{"compound": "bare Ni(111) substrate", "system": "ordered monolayer of the thiol C6H6S (R-SH → RS* + ½ H2, R = phenyl), surface density 4.81 molecules per nm², 2 in each cell", "method": "rev-vdW-DF2", "remark": "this kind of calculation missed its lab check; such tilts were far too large", "avg. tail tilt vs. surface normal [degrees]": 26}
{"compound": "ordered GeSe0.25S0.75", "space_group": "P-1", "system": "cadmium substitutional on germanium, atomically ordered alloy, substitution at the 2i Wyckoff site, 3 neighbouring S atoms, average site–S distance 2.44 Å", "method": "r2SCAN+rVV10", "remark": "this charge state isn't settled", "d_NN(Cd–S) at q = -2 [Å]": 2.65, "Δr(Cd) from the lattice site, q = -2 [Å]": 0.36}
{"compound": "zinc-blende gallium phosphide", "system": "gallium on the phosphorus site, charge -1, spin 1/2, about Cs symmetry, nucleus: P with 4 Ga at 2.35 to 2.37 Å, 3.97 Å from the atom with the most spin", "method": "r2SCAN on HSE06 geometries", "site spin magnetisation (Voronoi-cell integration) [electrons]": 0.034}
{"compound": "the first transition state in the aqueous cleavage of the Si-H bond of Si(OSiH3)2(SiH3)-H (a cluster model of silicon's native oxide) by OH⁻ with N(CH3)4⁺", "system": "3 further explicit waters, etchant at 1 mol/L, its parts already together, associative path; at this point: Si-O forms and H transfer", "method": "ωB97M-V/SMD//B3LYP-D4", "Si–H(leaving group) Wiberg bond index": 0.87, "intrinsic atomic orbital partial charge on the central silicon atom [e]": 1.20, "leaving-hydrogen IAO charge [e]": -0.19, "WBI of the forming Si–O bond": 0.10}